In3MgY6 (#11); DFT (r2SCAN); Fermi-level density of states 0.73 per eV per atom
InPt3La2Ge4 (#115); DFT (r2SCAN); atomic volume 20.3 Å3/atom
CoC4O4·4H2O (#15); r2SCAN+U+rVV10; splitting between the top valence band and the next same-spin band 0.03 eV
Ni2P2Se3S3 (#1); r2SCAN+rVV10; elastic stiffness constant C24 0.6 GPa; elastic stiffness constant C25 2.0 GPa; elastic stiffness constant C26 -0.5 GPa; elastic stiffness constant C34 -0.2 GPa; elastic stiffness constant C35 -0.2 GPa; elastic stiffness constant C36 -0.6 GPa
Zr7Cs2CI18 (#148); r2SCAN+rVV10; ΔHf -1.25 eV atom⁻¹
MoLiK2Cl6 (#166); r2SCAN+U+rVV10; electron mass m* in the basal (ab) plane 1.9 m_0; me*[001] 5.1 m_0
CuRhCaGe2 (#119); DFT (r2SCAN); optical absorption per unit volume of a small spherical particle in water between 400 and 700 nm 25 μm²/μm³; optical absorption per unit volume of a small spherical particle in water between 700 and 1350 nm 6.7 μm²/μm³
Sn2Zn2NaK3 (#6); DFT (r2SCAN); unsigned quadrupole coupling constant (QCC) of Zn 37.6 MHz; position of the highest-frequency peak in the zinc NQR spectrum 11.2 MHz
Cu2Cr3TaS8 (Pmma); DFT (r2SCAN); average Bader charge of Cu 0.61 e; average Bader charge of Cr 1.39 e; average Bader charge of Ta 2.13 e; average Bader charge of S -0.94 e
C13H18N2OS (#9); hybrid DFT (HSE06); calculated band gap Eg 4.18 eV
B2 PdSc; DFT (r2SCAN); ħω_p 6.82 eV; rms Fermi velocity ⟨v_F²⟩^(1/2) 7.29 ×10⁵ m/s; resistivity–mean free path product (ρλ) 7.81 ×10⁻¹⁶ Ω m²
ZnAu2 (#63); DFT (r2SCAN); optical absorption per unit volume of a small spherical particle in water between 400 and 700 nm 23 μm²/μm³; optical absorption per unit volume of a small spherical particle in water between 700 and 1350 nm 1.8 μm²/μm³
Pd4PtAg3 (C2/m); DFT (r2SCAN); calculated band gap Eg 0.00 eV
InZr4C2Se (#187); DFT (r2SCAN); ΔHf -1.11 eV atom⁻¹
Al4Ba7Ge9 (#42); DFT (r2SCAN); elastic stiffness constant C11 79.0 GPa; elastic stiffness constant C12 23.3 GPa; elastic stiffness constant C13 22.3 GPa; elastic stiffness constant C22 87.5 GPa; elastic stiffness constant C23 20.3 GPa; elastic stiffness constant C33 73.1 GPa
MnMgAs (#129); DFT (r2SCAN); Mn–As nearest-neighbor distance 2.61 Å; Mg–As nearest-neighbor distance 2.68 Å